According to r²SCAN+rVV10 and r²SCAN, SbSeS5 (P1, no. 1) (remark: signs depend on the cell's orientation) has a piezoelectric stress coefficient (e31) of -0.13 C/m², a piezoelectric stress coefficient (e32) of -0.13 C/m², a piezoelectric stress coefficient (e33) of -0.17 C/m², a piezoelectric stress coefficient (e34) of -0.07 C/m², a piezoelectric stress coefficient (e35) of 0.08 C/m² and a piezoelectric stress coefficient (e36) of 0.02 C/m².
According to r²SCAN+rVV10, ScSb3Te6 (R-3m, no. 166) has a mean linear thermal expansion at 300 K of 14.0 ppm/K, a mean linear thermal expansion from 300 to 1000 K of 14.2 ppm/K, a fully quasi harmonic thermal expansion at 300 K of 15.9 ppm/K, a mean Gruneisen parameter at 300 K of 0.90, a thermal pressure at 300 K of 1.1 MPa/K and a zero point swelling of 0.28 % of volume.
According to r²SCAN, SrTaSbO6 (P-31c, no. 163) has a volume of 15 Å³ per atom.
At the r²SCAN level, HoCoC2 (Amm2, no. 38) shows a vibrational free energy (50 K) of 75 meV/atom, a vibrational free energy (100 K) of 73 meV/atom, a vibrational free energy (200 K) of 63 meV/atom, a vibrational free energy (298 K) of 46 meV/atom, a vibrational free energy (600 K) of -42 meV/atom and a vibrational free energy (1000 K) of -212 meV/atom.